First-principles data

Within GGA-PBEsol, WZr₃C₄ (Amm2) is found to have a lowest zone-center optical phonon frequency (negative if imaginary) of 89.21 cm⁻¹.
Within GFN1-xTB (tight binding), AgBrCl (P2₁/m) (-1% uniaxial deformation along [010]) (remark: doubtful: it relaxed to a cell whose proportions differ from the given one's by over 8%) is found to have a lowest zone-center optical phonon frequency (negative if imaginary) of 27.23 cm⁻¹.
Within MACE-MPA-0 (machine-learned potential), VRu₂ (Immm) (biaxial ε∥ = +0.8%, (100) plane) is found to have a lowest zone-center optical phonon frequency (negative if imaginary) of 48.04 cm⁻¹.
IF (Cmcm) was studied in rVV10 (remark: doubtful: it relaxed to a cell whose proportions differ from the given one's by over 8%), where its lowest zone-center optical phonon frequency (negative if imaginary) equals 10.55 cm⁻¹.